Simulation summary

Formula	Symmetry	System	Functional	Remark	Result
4H-CSi	P6<sub>3</sub>mc	complex of a F atom occupying a C lattice site and a Ge atom occupying a Si lattice site (F<sub>C</sub>–Ge<sub>Si</sub>), 4H polytype, charge 0, spin 1/2, on the hexagonal site of Si and the quasi-cubic site of C, about C1 symmetry, nucleus: Ge with 3 C at 1.95 to 2.06 Å, part of the defect, 3.53 Å from the atom with the most spin	r2SCAN on HSE06 geometries	rough, as it's sensitive to the k-mesh; the isotropic part lacks core polarization	⁷³Ge Fermi contact hyperfine interaction -3.66 MHz; anisotropic ⁷³Ge hyperfine coupling constant b (A∥ = a + 2b) -0.32 MHz
gaseous IrFCl3	-	name: trichlorofluoroiridium	binary-encounter-Bethe (BEB) theory on G0W0 levels//ωB97X-D3(BJ)	not checked against measurements	total electron-impact ionization cross section at 100 eV 16.0 Å²; total electron-impact ionization cross section at 200 eV 12.9 Å²; total electron-impact ionization cross section at 500 eV 7.72 Å²; total electron-impact ionization cross section at 1000 eV 4.71 Å²
amorphous 4:1:1 indium-gallium-zinc oxide	-	Ga atom (neighbours O at 1.79, 1.86, 1.87 and 1.89 Å; nearest metal Ga at 2.91 Å), melt-quench model no. 6, without defects	LAK ΔSCF on r2SCAN geometries	not checked against measurements; a learned potential made the glass	gallium 2p core-level binding energy minus its mean value in the film without defects 0.15 eV
bare α-quartz SiO2(0001), closed by siloxane bridges	-	C atom (in C9H24HfN3; bonded to 2 H, N and C; one of 3 alike) of the adsorbed product of the step Hf(NEtMe)4 → Hf(NEtMe)3* + NEtMe*, coverage 0.70 per nm²	r2SCAN ΔSCF on r2SCAN+rVV10 geometries	its lab check passed, but had no case like this; the product may have lower forms	BE(C 1s) relative to E<sub>vac</sub> of the surface prior to adsorption (single-line experimental calibration) 290.95 eV
Si_i point defect near the SiO<sub>2</sub>-on-Si<sub>3</sub>N<sub>4</sub> interface	-	6.6 Å into the amorphous Si3N4 from interface 2, bonded to 4 N at charge +4, bonded to 1 H + 2 N + 1 Si at charge -2, Fermi level at the VBM of amorphous Si3N4, against Si	HSE	one site in one model; includes a wider rearrangement of the stack; its rebonding leaves an atom further out short of a bond; the defect moves or rebonds away from this site; not converged with the cell's size; not checked against measurements	ΔH<sub>f</sub> (q = +4) -5.41 eV
bixbyite In2O3	Ia-3	Ge on In's site next to Mg on In's site, charge +1, spin 1/2, on the In site with 6 O at a mean 2.18 Å and the In site with 6 O at a mean 2.19 Å, about C1 symmetry, nucleus: In with 6 O at 2.11 to 2.29 Å, 2.29 Å from the atom with the most spin	r2SCAN on HSE06 geometries	a lower, rearranged state exists; the isotropic part lacks core polarization	A<sub>iso</sub>(¹¹⁵In) -63.8 MHz; anisotropic ¹¹⁵In hyperfine interaction constant b (A∥ = a + 2b) -2.35 MHz
clean Cu(111) surface	-	Ge atom (bonded to 2 Cl, and to 3 Cu of the surface) of intact adsorbed GeCl2, θ = 1.14 nm⁻²	RPBE ΔSCF on r2SCAN+rVV10 geometries	its lab check passed, but had no case like this; a 3p hole stands in for the 3d one; at best metastable, as a reacted form is lower	Ge 3d5/2 core-level binding energy relative to E<sub>F</sub> (calibrated against one experimental peak) 29.82 eV
clean Rh(111) surface	-	band of the C-O stretch of CO bonded to Ni (one mode per cell) at the reacting site after the step Ni(CO)4 → Ni(CO)3* + CO*, lateral cell size 1.0 nm²	r2SCAN+rVV10	the product may have lower forms	mean bond distance of the stretching bonds 1.138 Å; Cartesian interatomic force constant along the bond 111.3 eV/Å²
GaN(10-10) surface with every topmost Ga capped by one NH<sub>2</sub> and every topmost N by one H	-	O atom (in O2; bonded to O) of reacted O3 (split into H2NO (with NH2 from the slab, with no bond to the surface) and O2 (on Ga)), θ = 1.01 nm⁻²	PBEsol ΔSCF on r2SCAN+rVV10 geometries	its lab check passed, but had no case like this; other products may be lower; less sure, as electrons probably drifted into a level that the hole pulls down	BE(O 1s) relative to E<sub>vac</sub> of the surface prior to adsorption (single-line experimental calibration) 536.41 eV
transition state of the gas-phase ligand exchange Ru(acac)2(CO)2 + Al(CH3)2Cl → Ru(acac)Cl(CO)2 + Al(acac)(CH3)2	-	singlet path, step 2 of 2; acac: acetylacetonate	ωB97X-D3(BJ)	-	Ru-O bond length (bond that breaks during the reaction) 2.10 Å; Mayer bond order (MBO) of the Ru–O bond cleaved during the reaction 0.33; Al-Cl bond length (bond that breaks during the reaction) 2.39 Å; Mayer bond order (MBO) of the Al–Cl bond cleaved during the reaction 0.51; r_Ru–Cl (bond formed during the reaction) 2.40 Å; Mayer bond order (MBO) of the Ru–Cl bond created during the reaction 0.63
SiHCl<sub>3</sub> + SiHCl → SiH<sub>2</sub>ClSiCl<sub>3</sub> (insertion, gas phase)	-	-	PW6B95-D3(BJ)//ωB97X-D3(BJ)	-	enthalpy of reaction at 298 K -186.1 kJ mol⁻¹
CdTe:Al (F-43m, N_Al = 4.5×10²⁰ cm⁻³, 3.12% of Cd sites)	-	periodic dopant array, charge state q = 0, cell fixed to the undoped r2SCAN+rVV10 lattice, no SOC	HSE06 on r2SCAN geometries	not checked against measurements	Fermi-surface band velocity as a fraction of the undoped band's, corrected for folding by the dopant superlattice 0.98; band-unfolding weight on the Fermi surface 92 %; Al contribution to the band at the Fermi level 4.6 %; Fermi-surface band character from the original atom on the dopant site, before substitution 1.4 %
oxidative attack of H<sub>2</sub>SO<sub>5</sub> on the Si–Ge bond of the SiH(GeH<sub>3</sub>)<sub>2</sub>–GeH<sub>3</sub> cluster model of SiGe in water	-	concerted oxidation pathway, 3 extra explicit waters, 1 mol L⁻¹ pre-associated etchant	ωB97M-V/SMD//B3LYP-D4	this method missed its lab check; ωB97M-V's barriers for Ge and SiGe are far above those from measured etch rates	gas-phase electronic component of the free-energy barrier at 25 °C 189.6 kJ mol⁻¹; contribution of implicit solvation to the free energy of activation at 25 °C -96.4 kJ mol⁻¹; ΔZPE term of the free-energy barrier ΔG‡ at 25 °C -5.7 kJ mol⁻¹; thermal enthalpy contribution to ΔG‡ at 25 °C 1.3 kJ mol⁻¹; ΔG‡ − ΔH‡ at 25 °C (entropic term, −TΔS‡) 53.9 kJ mol⁻¹
aqueous conversion of [Mg(C2H3O2)(OH)(H2O)4] (octahedral, singlet, ligand bound by 1 carboxyl O) to [Mg(C2H3O2)(OH)(H2O)3] (octahedral, singlet, ligand bound by 2 carboxyl O)	-	balanced by liquid water; ligand, in any protonation state: acetate	LC-ωPBE-D3(BJ)/SMD//B3LYP-D4 with no outer waters	not checked against measurements	standard Gibbs free energy change at 25 °C -6.0 kJ mol⁻¹
a-In-Zn-O (cation ratio In:Zn = 5:1)	-	O atom (bonded to 3 In and 1 Zn; 3.43 Å from the defect) at an O vacancy holding one H (charge +1; as H on metal; the missing O was bonded to 3 In; nearest metals In at 2.0 Å, In at 2.0 Å, In at 2.2 Å, Zn at 3.3 Å and In at 3.6 Å)	LAK on r2SCAN geometries	such values missed their lab check; a learned potential made the glass	¹⁷O C_Q 2.18 MHz
N<sub>5</sub>Ta<sub>4</sub>	I4/m	C interstitial (C<sub>i</sub>), most stable configuration, 1 N neighboring C, off-lattice host N, C chemical potential from CH<sub>4</sub> (reactant) and H<sub>2</sub> (product)	RPBE on rescaled r2SCAN geometries	not checked against measurements	dissolution energy neglecting zero-point vibrations 4.62 eV; ΔE<sub>sol</sub> (with r2SCAN ZPE correction) 4.12 eV